Simulation summary

formula  space group  theory  mean atomic volume [Å³/atom]
orthorhombic Zr$_4$Ag$_4$Al$_3$Ga  Imm2  SevenNet-l3i5 (machine-learned potential)  19